Relaxed structures from a DFT study of these cases:
- an O vacancy with added N near the interface of amorphous Al2O3 on β-Ga2O3(-201)
- an O vacancy near the interface of amorphous Al2O3 on β-Ga2O3(-201)

They can include metastable forms and reference structures, such as a clean host or a free molecule. Learned potentials proposed many of the starting structures, and made any amorphous part.

A periodic cell (Al48Ga60NO161, charge +3), relaxed in r2SCAN:
270
Lattice="10.5862 0 0 0.3246 10.5813 0 0 0 25.3893" pbc="T T T"
Al 0.459 9.921 0.042
Ga 3.642 6.691 0.23
Ga 5.959 8.616 0.194
Ga 9.958 2.343 0.278
Ga 1.7 4.287 0.448
O 5.426 6.936 0.818
O 4.935 10.143 0.818
O 8.331 3.029 0.864
O 3.354 4.91 0.898
Ga 7.828 0.205 0.997
O 0.934 2.758 1.136
O 0.4 5.557 1.106
O 7.61 9.053 1.059
O 9.629 0.534 1.151
O 8.399 6.019 1.199
O 3.741 1.995 1.319
O 6.044 4.102 1.272
O 2.593 7.752 1.298
O 10.466 8.537 1.333
O 1.834 10.462 1.333
O 6.504 1.436 1.363
Ga 6.37 5.904 2.119
Ga 4.24 3.838 2.233
Ga 1.028 7.208 2.24
Ga 2.019 1.664 2.289
Ga 8.676 8.068 2.27
Ga 3.07 9.278 2.325
Ga 5 0.822 2.466
Ga 7.167 2.921 2.536
Ga 9.353 5.168 2.648
Ga 10.84 10.157 2.666
O 2.686 3.246 3.243
O 4.893 5.359 3.239
O 7.102 7.364 3.174
O 3.294 0.358 3.293
O 7.668 4.611 3.348
O 9.872 6.846 3.33
O 5.423 2.559 3.386
O 2.031 6.067 3.432
O 4.289 8.204 3.383
O 1.456 8.869 3.449
O 9.185 9.58 3.381
O 0.592 1.128 3.497
O 8.317 1.774 3.504
O 10.454 3.94 3.463
O 6.442 10.248 3.474
Ga 3.725 6.548 4.035
Ga 1.577 4.412 4.109
Ga 5.968 8.546 4.072
Ga 7.729 0.163 4.23
Ga 9.962 2.301 4.182
Ga 3.179 0.539 5.208
Ga 5.336 2.676 5.269
Ga 7.528 4.783 5.261
Ga 9.732 6.933 5.26
Ga 1.356 8.988 5.33
O 4.897 0.954 5.693
O 7.074 3.071 5.707
O 9.264 5.21 5.664
O 0.856 7.291 5.744
O 3.071 9.428 5.722
O 4.18 3.885 5.95
O 1.438 4.511 5.944
O 6.38 5.999 5.931
O 3.634 6.642 5.899
O 8.559 8.13 5.936
O 5.838 8.734 5.917
O 7.658 0.306 6.028
O 2.031 1.743 5.951
O 9.84 2.423 5.998
O 10.744 10.21 5.964
Ga 0.479 1.165 7.011
Ga 2.647 3.278 7
Ga 10.267 4.169 7.019
Ga 4.827 5.412 6.976
Ga 1.877 6.26 7.014
Ga 7.021 7.523 6.995
Ga 4.073 8.378 6.991
Ga 9.204 9.633 7.04
Ga 6.226 10.515 7.03
Ga 8.077 2.062 7.062
O 9.298 0.808 8.015
O 6.509 1.488 8.002
O 0.895 2.919 7.998
O 8.696 3.62 7.99
O 3.077 5.042 7.997
O 0.307 5.696 7.991
O 5.263 7.144 7.986
O 2.499 7.816 7.962
O 7.438 9.26 8.006
O 4.681 9.923 7.978
O 1.532 0.07 8.185
O 3.713 2.199 8.18
O 5.888 4.332 8.183
O 8.084 6.436 8.178
O 10.264 8.532 8.194
Ga 3.211 0.533 8.786
Ga 5.372 2.68 8.817
Ga 7.552 4.796 8.827
Ga 9.755 6.876 8.826
Ga 1.36 8.987 8.803
Ga 9.196 0.915 9.895
Ga 0.788 3.047 9.881
Ga 2.978 5.154 9.888
Ga 5.171 7.257 9.875
Ga 7.346 9.367 9.89
O 0.32 1.349 10.394
O 2.501 3.458 10.39
O 4.683 5.576 10.419
O 6.875 7.672 10.408
O 9.051 9.799 10.4
O 5.852 0.004 10.594
O 3.115 0.648 10.628
O 8.03 2.128 10.614
O 10.206 4.252 10.61
O 1.813 6.353 10.637
O 3.994 8.453 10.594
O 1.248 9.1 10.641
O 5.289 2.784 10.66
O 7.467 4.904 10.675
O 9.659 6.995 10.669
Ga 1.353 0.283 11.647
Ga 6.479 1.535 11.644
Ga 4.637 9.988 11.62
Ga 3.531 2.414 11.68
Ga 8.666 3.664 11.658
Ga 5.697 4.533 11.725
Ga 0.258 5.768 11.685
Ga 7.889 6.629 11.732
Ga 2.454 7.874 11.656
Ga 10.085 8.738 11.683
O 1.986 1.811 12.641
O 10.704 10.29 12.627
O 4.739 1.17 12.707
O 6.934 3.297 12.731
O 4.128 3.959 12.666
O 6.322 6.068 12.707
O 8.527 8.175 12.661
O 2.883 9.608 12.656
O 7.523 0.447 12.816
O 9.719 2.584 12.817
O 1.307 4.677 12.829
O 9.12 5.402 12.776
O 0.692 7.526 12.77
O 5.68 8.905 12.807
O 3.466 6.839 12.922
Ga 9.217 0.909 13.34
Ga 0.823 3.007 13.386
Ga 7.36 9.354 13.393
Ga 2.967 5.152 13.454
Ga 5.155 7.272 13.461
Al 2.815 9.715 14.426
Al 4.689 1.2 14.511
Al 6.895 3.369 14.528
Al 9.155 5.462 14.606
Al 0.589 7.613 14.584
O 4.472 10.14 14.938
O 6.321 1.746 15.001
O 1.312 0.222 15.127
O 8.551 3.838 15.102
O 0.211 5.947 15.108
O 2.199 8.207 15.136
O 9.098 0.978 15.175
O 0.758 2.904 15.211
O 5.676 4.516 15.207
O 7.274 9.473 15.23
O 3.547 2.3 15.34
O 2.892 5.032 15.258
O 8.032 6.654 15.311
O 5.34 7.361 15.302
O 10.013 8.725 15.367
Al 6.445 6.062 15.912
Al 1.883 1.695 15.977
Al 7.332 0.623 16.07
Al 4.084 3.883 16.081
Al 5.583 9.035 16.146
Al 10.521 10.322 16.143
Al 9.675 2.691 16.204
Al 1.383 5.13 16.425
Al 8.491 8.269 16.392
Al 2.386 8.281 16.932
O 5.692 0.105 17.062
O 0.141 1.343 17.102
O 8.013 2.159 17.143
O 10.504 4.149 17.174
O 8.77 10.147 17.181
O 1.547 6.756 17.336
O 6.773 8.038 17.307
O 3.986 9.03 17.261
O 2.685 4.177 17.432
O 6.943 5.215 17.381
O 1.072 9.41 17.432
O 2.644 1.022 17.514
O 5.125 3.476 17.673
O 9.332 7.162 17.694
Al 4.131 0.136 17.891
Al 7.001 3.392 18.081
Al 1.125 0.383 18.231
Al 8.212 5.929 18.34
Al 0.359 7.372 18.629
Al 7.863 0.608 18.702
Al 3.854 4.128 18.705
Al 10.237 4.092 18.896
O 8.486 4.251 18.988
Al 6.654 8.273 19.065
O 6.67 1.931 19.213
O 10.74 5.721 19.555
O 2.177 7.873 19.647
O 7.589 9.648 19.616
O 4.401 0.447 19.657
O 4.257 5.534 19.695
O 7.476 6.789 19.712
O 4.97 8.332 19.728
O 9.262 0.651 19.759
O 1.282 0.143 19.905
O 0.497 2.87 19.85
O 10.376 8.532 19.88
O 3.541 2.964 20.012
Al 3.678 7.144 20.108
Al 5.224 2.102 20.238
Al 9.137 9.56 20.668
Al 10.622 1.246 20.792
Al 1.977 3.087 20.791
Al 1.308 9.076 20.798
Al 4.384 9.708 20.754
O 5.885 3.722 21.054
Al 0.358 5.804 21.293
Al 5.084 5.286 21.387
Al 8.001 6.449 21.364
O 1.707 4.652 21.688
O 4.134 6.848 21.824
O 2.941 9.415 21.788
O 10.745 10.22 21.842
O 5.407 1.483 21.942
O 1.596 1.832 21.919
O 9.262 5.194 21.859
O 8.665 7.977 21.898
O 0.917 7.295 22.021
O 8.309 10.502 22.007
O 5.549 9.348 22.076
O 9.507 2.159 22.244
O 6.461 6.234 22.168
Al 6.337 0.07 22.281
Al 5.638 3.085 22.791
O 4.347 4.393 22.849
Al 5.49 7.665 22.819
Al 8.94 3.696 22.881
Al 9.361 0.503 23.026
Al 2.687 4.756 23.181
Al 1.687 1.754 23.629
O 7.269 3.498 23.605
Al 8.64 8.213 23.631
Al 3.097 9.42 23.562
Al 0.981 7.359 23.738
O 6.903 8.112 24.016
O 6.649 0.211 24.116
O 2.989 0.568 24.103
O 2.08 3.403 24.183
O 4.285 8.187 24.208
O 2.206 6.124 24.253
O 9.861 6.995 24.263
O 1.527 8.948 24.286
O 9.509 9.647 24.275
O 0.159 1.086 24.351
O 9.826 4.085 24.431
N 7.82 0.582 24.456
O 5.276 2.349 24.489
Al 4.247 1.122 25.247
Al 6.715 3.085 25.318
Al 9.606 5.617 25.325

A periodic cell (Al48Ga60NO161, charge +2, net moment 1 μB), relaxed in r2SCAN:
270
Lattice="10.5862 0 0 0.3246 10.5813 0 0 0 25.3893" pbc="T T T"
Al 0.49 9.934 0.035
Al 9.596 5.852 0.061
Ga 5.962 8.662 0.187
Ga 7.761 0.142 0.329
Ga 3.663 6.689 0.27
Ga 9.811 2.418 0.445
Ga 1.644 4.33 0.376
O 3.345 4.885 0.831
O 5.42 6.978 0.867
O 9.511 0.583 1.041
O 6.881 1.727 0.956
O 0.958 2.74 1.023
O 7.56 9.139 1.083
O 4.764 10.009 1.068
O 0.423 5.635 1.152
O 3.887 1.919 1.27
O 6.072 4.181 1.274
O 8.369 6.288 1.258
O 2.581 7.742 1.297
O 10.469 8.585 1.331
O 1.815 10.485 1.314
O 8.799 3.567 1.471
Ga 2.005 1.663 2.226
Ga 4.261 3.855 2.183
Ga 6.389 5.98 2.184
Ga 8.642 8.091 2.247
Ga 3.149 9.31 2.204
Ga 1.022 7.238 2.296
Ga 4.898 0.831 2.529
Ga 7.271 2.981 2.485
Ga 9.348 5.059 2.59
Ga 10.788 10.163 2.618
O 2.711 3.244 3.171
O 4.868 5.373 3.23
O 7.077 7.451 3.233
O 3.217 0.411 3.333
O 5.503 2.538 3.31
O 9.874 6.806 3.322
O 0.544 1.151 3.422
O 7.605 4.726 3.401
O 4.256 8.251 3.426
O 1.454 8.894 3.42
O 9.207 9.543 3.436
O 2.053 6.081 3.464
O 6.421 10.329 3.459
O 8.299 1.821 3.564
O 10.505 3.98 3.589
Ga 3.733 6.582 4.042
Ga 1.634 4.412 4.112
Ga 5.938 8.626 4.067
Ga 7.746 0.181 4.171
Ga 9.968 2.326 4.181
Ga 3.151 0.55 5.22
Ga 5.359 2.683 5.209
Ga 9.736 6.924 5.207
Ga 7.528 4.814 5.271
Ga 1.349 8.994 5.277
O 4.876 0.982 5.685
O 7.061 3.104 5.737
O 9.25 5.231 5.735
O 0.845 7.312 5.761
O 3.045 9.448 5.762
O 4.196 3.879 5.929
O 3.64 6.657 5.916
O 5.833 8.769 5.924
O 7.652 0.302 5.999
O 2.012 1.763 5.955
O 9.837 2.423 6.012
O 1.473 4.525 5.962
O 6.371 6.015 5.962
O 8.572 8.107 5.957
O 10.756 10.215 5.971
Ga 0.47 1.169 7.009
Ga 8.078 2.061 7.039
Ga 2.655 3.287 6.991
Ga 10.267 4.173 7.021
Ga 4.828 5.414 6.97
Ga 1.877 6.269 7.004
Ga 7.026 7.532 6.99
Ga 4.067 8.388 6.996
Ga 9.206 9.628 7.004
Ga 6.227 10.519 6.999
O 9.291 0.801 8.013
O 6.514 1.48 8.001
O 0.895 2.923 8.007
O 8.702 3.604 8.016
O 3.093 5.043 8
O 0.324 5.691 8.016
O 5.263 7.16 7.996
O 2.504 7.81 7.99
O 7.438 9.263 8.002
O 4.685 9.937 7.984
O 1.522 0.087 8.208
O 3.706 2.211 8.191
O 5.878 4.341 8.203
O 8.07 6.446 8.21
O 10.252 8.547 8.213
Ga 3.209 0.54 8.781
Ga 5.377 2.675 8.802
Ga 7.554 4.791 8.821
Ga 9.756 6.878 8.811
Ga 1.354 8.992 8.791
Ga 9.193 0.908 9.879
Ga 0.786 3.041 9.874
Ga 2.981 5.147 9.878
Ga 5.172 7.252 9.868
Ga 7.346 9.361 9.873
O 0.308 1.35 10.413
O 2.494 3.458 10.406
O 4.677 5.579 10.437
O 6.867 7.678 10.43
O 9.041 9.802 10.421
O 3.114 0.643 10.632
O 8.033 2.114 10.629
O 10.209 4.239 10.628
O 3.998 8.443 10.608
O 1.247 9.093 10.643
O 6.18 10.573 10.605
O 5.287 2.773 10.658
O 7.465 4.893 10.68
O 1.819 6.337 10.651
O 9.66 6.987 10.669
Ga 1.35 0.273 11.643
Ga 6.479 1.524 11.639
Ga 4.638 9.979 11.617
Ga 3.53 2.404 11.675
Ga 8.665 3.653 11.657
Ga 5.697 4.522 11.718
Ga 0.259 5.758 11.681
Ga 7.891 6.62 11.724
Ga 2.454 7.863 11.651
Ga 10.083 8.727 11.675
O 10.706 10.275 12.64
O 4.738 1.158 12.711
O 1.987 1.797 12.651
O 6.928 3.281 12.735
O 4.13 3.945 12.672
O 6.326 6.053 12.716
O 8.531 8.16 12.671
O 2.881 9.598 12.659
O 7.515 0.444 12.835
O 9.711 2.579 12.838
O 1.301 4.671 12.847
O 9.114 5.389 12.779
O 0.687 7.512 12.77
O 5.676 8.902 12.824
O 3.461 6.831 12.934
Ga 9.215 0.897 13.337
Ga 0.822 2.996 13.386
Ga 7.363 9.342 13.39
Ga 2.969 5.14 13.456
Ga 5.156 7.26 13.453
Al 2.812 9.692 14.425
Al 4.688 1.179 14.508
Al 6.887 3.346 14.526
Al 9.142 5.44 14.601
Al 0.576 7.588 14.577
O 4.467 10.123 14.948
O 6.314 1.726 15.019
O 1.313 0.199 15.139
O 8.539 3.817 15.109
O 0.195 5.922 15.111
O 2.191 8.178 15.124
O 9.098 0.965 15.183
O 0.756 2.884 15.22
O 5.667 4.49 15.208
O 7.276 9.46 15.236
O 3.545 2.282 15.332
O 2.888 5.012 15.266
O 8.018 6.632 15.308
O 5.333 7.342 15.302
O 9.999 8.705 15.36
Al 6.432 6.034 15.901
Al 1.893 1.68 15.969
Al 7.328 0.605 16.088
Al 4.076 3.86 16.086
Al 5.578 9.015 16.142
Al 10.506 10.297 16.137
Al 9.666 2.662 16.206
Al 1.366 5.087 16.422
Al 8.478 8.245 16.381
Al 2.386 8.218 16.913
O 5.691 0.074 17.08
O 0.147 1.296 17.118
O 8.011 2.143 17.157
O 10.48 4.111 17.181
O 8.774 10.141 17.201
O 1.533 6.709 17.327
O 6.771 8.038 17.304
O 3.972 8.996 17.261
O 2.657 4.114 17.43
O 6.924 5.203 17.381
O 1.062 9.34 17.408
O 2.669 0.987 17.499
O 5.104 3.455 17.673
O 9.323 7.141 17.673
Al 4.142 0.097 17.919
Al 6.976 3.375 18.088
Al 1.175 0.298 18.166
Al 8.2 5.917 18.333
Al 0.336 7.366 18.618
Al 7.856 0.6 18.735
Al 3.821 4.072 18.718
Al 10.201 4.056 18.899
O 8.454 4.237 18.992
Al 6.656 8.296 19.055
O 6.652 1.916 19.214
O 10.69 5.696 19.545
O 2.134 7.797 19.622
O 7.592 9.656 19.642
O 4.393 0.432 19.683
O 4.228 5.52 19.653
O 7.476 6.814 19.682
O 4.965 8.342 19.707
O 1.304 0.014 19.839
O 0.449 2.806 19.848
O 9.203 0.691 19.875
O 10.326 8.522 19.888
O 3.489 2.93 20.045
Al 3.674 7.143 20.069
Al 5.242 2.043 20.296
Al 0.16 1.077 20.671
Al 1.916 3.08 20.809
Al 1.289 8.944 20.813
Al 9.067 9.569 20.768
Al 4.436 9.692 20.804
O 5.842 3.703 21.037
Al 5.044 5.289 21.339
Al 0.308 5.821 21.278
Al 7.961 6.528 21.339
O 1.621 4.645 21.664
O 4.118 6.866 21.777
O 2.927 9.386 21.767
O 10.677 10.195 21.817
O 1.446 1.801 21.911
O 9.196 5.281 21.86
O 8.63 8.04 21.906
O 5.434 1.466 22.009
O 0.898 7.314 21.995
O 6.429 6.226 22.099
O 5.566 9.319 22.117
O 8.224 10.535 22.254
Al 6.237 0.062 22.72
Al 5.534 3.13 22.777
O 4.252 4.427 22.752
Al 5.476 7.63 22.836
O 9.167 2.348 22.895
Al 8.732 4.093 23.144
Al 9.419 0.341 23.166
Al 2.609 4.735 23.159
Al 1.76 1.662 23.644
Al 3.098 9.371 23.557
O 7.052 3.811 23.699
Al 0.964 7.343 23.732
Al 8.583 8.243 23.661
O 6.887 7.961 24.032
O 3.102 0.494 24.063
O 2.025 3.364 24.111
O 0.348 0.798 24.232
N 8.797 1.873 24.179
O 2.121 6.068 24.238
O 4.26 8.123 24.208
O 9.854 7.101 24.253
O 1.536 8.895 24.279
O 5.075 2.482 24.415
O 9.36 9.666 24.415
O 6.031 0.021 24.508
O 9.751 4.41 24.508
Al 4.48 0.949 25.166
Al 6.44 3.153 25.273

A periodic cell (Al48Ga60NO161, charge +2, net moment 1 μB), relaxed in r2SCAN:
270
Lattice="10.5862 0 0 0.3246 10.5813 0 0 0 25.3893" pbc="T T T"
Al 0.403 9.992 0.015
Al 6.353 2.836 0.153
Ga 5.9 8.611 0.162
Ga 3.621 6.66 0.255
Ga 7.681 0.073 0.399
Ga 9.851 2.384 0.353
Ga 1.662 4.285 0.426
O 5.394 6.909 0.824
O 3.336 4.871 0.877
O 9.408 0.614 1.026
O 4.723 9.968 1.049
O 0.957 2.717 1.066
O 0.368 5.563 1.068
O 7.525 9.036 1.059
O 8.353 6.165 1.182
O 6.628 1.456 1.288
O 3.868 1.906 1.266
O 6.056 4.089 1.323
O 2.544 7.739 1.269
O 10.425 8.592 1.298
O 1.749 10.486 1.299
O 8.747 3.433 1.436
Ga 2.012 1.636 2.242
Ga 4.239 3.841 2.246
Ga 6.376 5.936 2.154
Ga 8.638 8.036 2.22
Ga 3.139 9.301 2.187
Ga 0.992 7.226 2.26
Ga 4.978 0.82 2.491
Ga 9.339 5 2.505
Ga 7.264 2.947 2.623
Ga 10.783 10.136 2.62
O 2.692 3.222 3.2
O 4.868 5.365 3.239
O 7.072 7.396 3.202
O 3.24 0.391 3.302
O 9.859 6.769 3.266
O 0.544 1.113 3.435
O 5.466 2.542 3.38
O 7.623 4.693 3.401
O 2.03 6.056 3.421
O 4.247 8.218 3.397
O 1.443 8.867 3.402
O 9.194 9.506 3.411
O 6.413 10.273 3.49
O 8.306 1.772 3.621
O 10.481 3.953 3.559
Ga 3.705 6.565 4.03
Ga 1.599 4.403 4.108
Ga 5.928 8.57 4.06
Ga 7.74 0.12 4.191
Ga 9.98 2.297 4.191
Ga 3.152 0.535 5.193
Ga 9.726 6.908 5.17
Ga 5.346 2.662 5.265
Ga 7.531 4.8 5.279
Ga 1.343 8.979 5.268
O 4.868 0.955 5.705
O 7.063 3.09 5.743
O 9.254 5.22 5.722
O 0.835 7.29 5.728
O 3.043 9.431 5.737
O 2.015 1.745 5.948
O 4.183 3.871 5.947
O 3.623 6.64 5.902
O 8.566 8.091 5.936
O 5.824 8.734 5.918
O 7.648 0.277 6.013
O 9.844 2.414 6.018
O 1.459 4.513 5.954
O 6.365 5.997 5.957
O 10.75 10.199 5.962
Ga 0.472 1.154 7.007
Ga 8.079 2.045 7.046
Ga 2.646 3.274 6.995
Ga 10.264 4.164 7.022
Ga 4.818 5.406 6.976
Ga 1.866 6.259 6.995
Ga 7.021 7.514 6.985
Ga 4.061 8.374 6.984
Ga 9.203 9.609 7.005
Ga 6.223 10.498 7.006
O 9.293 0.789 8.012
O 6.51 1.468 8
O 0.897 2.914 8.005
O 8.699 3.596 8.014
O 3.081 5.038 8
O 0.319 5.684 8.01
O 5.252 7.142 7.992
O 2.491 7.804 7.969
O 7.435 9.242 8
O 4.68 9.914 7.984
O 1.523 0.073 8.2
O 3.705 2.197 8.19
O 5.876 4.327 8.201
O 8.068 6.432 8.201
O 10.25 8.532 8.203
Ga 3.21 0.525 8.779
Ga 5.374 2.664 8.807
Ga 7.55 4.78 8.823
Ga 9.75 6.867 8.811
Ga 1.351 8.982 8.79
Ga 9.192 0.906 9.881
Ga 0.787 3.04 9.875
Ga 2.977 5.147 9.878
Ga 5.168 7.249 9.868
Ga 7.344 9.356 9.875
O 0.31 1.346 10.404
O 2.495 3.456 10.402
O 4.676 5.574 10.434
O 6.866 7.671 10.423
O 9.042 9.796 10.412
O 3.115 0.639 10.628
O 8.03 2.114 10.622
O 10.207 4.24 10.62
O 3.995 8.441 10.604
O 1.247 9.091 10.638
O 6.179 10.571 10.601
O 5.288 2.77 10.659
O 7.465 4.892 10.679
O 1.817 6.339 10.65
O 9.659 6.987 10.665
Ga 1.351 0.274 11.638
Ga 6.479 1.523 11.642
Ga 4.638 9.977 11.619
Ga 3.531 2.403 11.674
Ga 8.665 3.653 11.656
Ga 5.697 4.523 11.72
Ga 0.257 5.759 11.681
Ga 7.889 6.621 11.726
Ga 2.454 7.865 11.654
Ga 10.083 8.729 11.675
O 1.987 1.798 12.644
O 10.706 10.278 12.633
O 4.739 1.16 12.71
O 6.932 3.286 12.733
O 4.13 3.946 12.671
O 6.324 6.057 12.713
O 8.529 8.165 12.667
O 2.882 9.602 12.656
O 7.519 0.441 12.828
O 9.714 2.576 12.826
O 1.301 4.669 12.839
O 9.119 5.397 12.776
O 0.69 7.52 12.771
O 5.678 8.9 12.821
O 3.464 6.834 12.933
Ga 9.217 0.897 13.34
Ga 0.823 2.995 13.384
Ga 2.966 5.143 13.448
Ga 7.361 9.344 13.396
Ga 5.157 7.261 13.464
Al 2.815 9.71 14.423
Al 4.689 1.191 14.512
Al 6.897 3.361 14.527
Al 9.155 5.459 14.601
Al 0.584 7.61 14.582
O 4.47 10.133 14.943
O 6.318 1.74 15.006
O 1.313 0.207 15.144
O 8.552 3.836 15.097
O 0.208 5.944 15.107
O 2.196 8.202 15.13
O 9.1 0.968 15.18
O 0.756 2.881 15.211
O 5.681 4.51 15.208
O 7.279 9.467 15.239
O 3.547 2.288 15.346
O 2.893 5.021 15.255
O 8.031 6.649 15.312
O 5.345 7.352 15.309
O 10.011 8.723 15.374
Al 6.449 6.05 15.916
Al 1.885 1.684 15.984
Al 7.332 0.627 16.086
Al 4.086 3.875 16.081
Al 10.517 10.318 16.15
Al 9.672 2.685 16.201
Al 5.587 9.027 16.151
Al 1.388 5.127 16.425
Al 8.485 8.264 16.393
Al 2.388 8.268 16.922
O 5.687 0.096 17.067
O 0.138 1.326 17.116
O 8.015 2.173 17.126
O 10.51 4.138 17.164
O 8.765 10.153 17.201
O 1.548 6.753 17.322
O 6.777 8.045 17.319
O 3.983 9.014 17.259
O 2.69 4.166 17.433
O 6.954 5.216 17.392
O 1.065 9.384 17.447
O 2.643 1.002 17.523
O 5.133 3.474 17.656
O 9.334 7.165 17.683
Al 4.129 0.113 17.901
Al 7.004 3.382 18.079
Al 1.128 0.363 18.238
Al 8.231 5.924 18.349
Al 0.355 7.407 18.614
Al 7.85 0.575 18.744
Al 3.866 4.105 18.704
Al 10.258 4.085 18.888
O 8.503 4.241 18.989
Al 6.671 8.275 19.08
O 6.663 1.916 19.201
O 10.76 5.727 19.507
O 2.16 7.847 19.643
O 4.399 0.422 19.658
O 4.265 5.53 19.674
O 7.507 6.798 19.718
O 4.981 8.332 19.723
O 7.593 9.643 19.659
O 9.213 0.659 19.835
O 0.525 2.857 19.836
O 1.238 0.12 19.915
O 10.342 8.528 19.901
O 3.553 2.937 20.001
Al 3.686 7.149 20.095
Al 5.234 2.024 20.262
Al 0.043 1.243 20.793
Al 1.999 3.067 20.795
Al 1.291 9.044 20.811
Al 9.095 9.585 20.766
Al 4.45 9.701 20.799
O 5.853 3.672 21.056
Al 0.413 5.857 21.231
Al 5.092 5.276 21.356
Al 8.027 6.502 21.376
O 1.702 4.659 21.652
O 9.326 5.254 21.801
O 4.157 6.844 21.802
O 2.949 9.401 21.77
O 1.664 1.805 21.926
O 8.636 8.06 21.921
O 10.672 10.184 21.86
O 5.338 1.416 21.99
O 0.936 7.33 22.011
O 6.484 6.187 22.141
O 5.585 9.305 22.104
O 9.651 2.167 22.173
O 7.865 0.043 22.252
Al 6.213 0.06 22.722
Al 5.497 3.044 22.745
Al 9.158 3.726 22.765
O 4.308 4.42 22.796
Al 5.502 7.629 22.828
Al 9.402 0.557 23.047
Al 2.655 4.774 23.166
O 7.42 3.274 23.285
Al 3.071 9.393 23.551
Al 1.729 1.736 23.654
Al 0.957 7.379 23.74
Al 8.596 8.302 23.665
O 6.894 7.988 24.024
O 3.011 0.511 24.111
O 2.034 3.426 24.141
O 2.18 6.138 24.231
O 4.265 8.169 24.205
O 0.175 1.074 24.317
O 9.836 7.082 24.252
O 1.469 8.981 24.255
O 5.09 2.477 24.421
N 7.8 2.486 24.398
O 9.771 4.193 24.387
O 9.315 9.816 24.368
O 6.004 0.042 24.521
Al 4.405 0.907 25.175
Al 9.549 5.701 25.316
